| crystal | symmetry | system | functional | remark | result | lab value |
|---|---|---|---|---|---|---|
| SrY2P | #166 | - | DFT (PBEsol) | - | density of states within about 0.2 eV of the Fermi level 1.023 states/eV per atom; mean Fermi velocity 2.352 10⁵ m/s; shear modulus (Hill average) 15.29 GPa; Young's modulus (Hill average) 39.63 GPa; elastic constant C11 67.79 GPa; elastic constant C12 12.76 GPa | - |
| Sc2ZnAl3 | #166 | - | AM05 | - | density of states within about 0.2 eV of the Fermi level 0.721 states/eV per atom | - |
| TaMoSi | #46 | - | r2SCAN meta-GGA | - | density of states within about 0.2 eV of the Fermi level 0.717 states/eV per atom; Drude plasma energy (mean over directions) 3.743 eV; resistivity times mean free path, ρλ (mean over directions) 12.14 10⁻¹⁶ Ω m² | - |
| Cu3Te2 | R32 | on the lattice of Pd3Te2 | LDA (VWN) | - | density of states within about 0.2 eV of the Fermi level 0.797 states/eV per atom | - |
| TiNbNi | #69 | - | r2SCAN meta-GGA | - | density of states within about 0.2 eV of the Fermi level 0.928 states/eV per atom; Drude plasma energy (mean over directions) 3.130 eV; resistivity times mean free path, ρλ (mean over directions) 13.73 10⁻¹⁶ Ω m² | - |
| Nb2RuMo | #12 | - | r2SCAN meta-GGA | - | density of states within about 0.2 eV of the Fermi level 0.698 states/eV per atom; mean Fermi velocity 5.540 10⁵ m/s; Drude plasma energy (mean over directions) 6.721 eV; resistivity times mean free path, ρλ (mean over directions) 7.378 10⁻¹⁶ Ω m² | - |
| Mg2Zr2Ga | #139 | - | r2SCAN meta-GGA | - | density of states within about 0.2 eV of the Fermi level 0.606 states/eV per atom | - |
| Mg5Y3 | #139 | on the lattice of Mg5Sc3 | AM05 | - | density of states within about 0.2 eV of the Fermi level 0.758 states/eV per atom | - |
| Nb2O3 | C2/c | - | WC | - | density of states within about 0.2 eV of the Fermi level 0.284 states/eV per atom | - |
| W2IrPt | #139 | - | OFR2 | - | density of states within about 0.2 eV of the Fermi level 0.584 states/eV per atom; mean Fermi velocity 5.190 10⁵ m/s; energy relative to the Pmm2 structure 48.81 meV/atom | - |
| TiTa2Nb3 | #123 | +3% uniaxial strain along [110], other dimensions held | HSE06 hybrid DFT | - | density of states within about 0.2 eV of the Fermi level 1.430 states/eV per atom; energy relative to the unstrained cell 10.30 meV/atom; uniaxial stress, positive in tension 5.739 GPa | - |
| ZnIr2Sn2 | #164 | - | r2SCAN meta-GGA | - | density of states within about 0.2 eV of the Fermi level 0.353 states/eV per atom | - |
| Cu3Sn | #194 | - | HSE06 hybrid DFT | doubtful | density of states within about 0.2 eV of the Fermi level 0.193 states/eV per atom | - |
| ScAu4 | #87 | +2.4% uniaxial strain along [110], other dimensions held | r2SCAN meta-GGA | - | density of states within about 0.2 eV of the Fermi level 0.284 states/eV per atom; energy relative to the unstrained cell 5.711 meV/atom; uniaxial stress, positive in tension 4.168 GPa | - |
| Mo2Ru | #139 | - | BEEF-vdW | - | density of states within about 0.2 eV of the Fermi level 1.310 states/eV per atom; mean Fermi velocity 3.840 10⁵ m/s; Drude plasma energy (mean over directions) 7.042 eV; Drude plasma energy (in the basal plane) 7.319 eV; Drude plasma energy (along c) 6.453 eV; resistivity times mean free path, ρλ (mean over directions) 5.067 10⁻¹⁶ Ω m² | - |
| D022 VPt3 | - | +1.5% uniaxial strain along [110] | DFT (PBEsol) | - | density of states within about 0.2 eV of the Fermi level 0.951 states/eV per atom; mean Fermi velocity 2.967 10⁵ m/s; spin polarisation near the Fermi level 24.78 %; largest spin moment on one atom 0.446 μB; energy relative to the unstrained cell 3.357 meV/atom; uniaxial stress, positive in tension 4.918 GPa | unstrained VPt3 (phase not stated): ordered moment 1 μB (for V, 1.7 K, atomically ordered) |